We ran PBEsol on a single Ta atom adsorbed at a close-packed step of Nb(110) and found that its nearest-neighbour distance to Nb at the foot of the step is 2.53 Å, its qB at the foot of the step is -0.22 e and its Hirshfeld spin moment, absolute value, at the step's foot is 0.00 Bohr magnetons.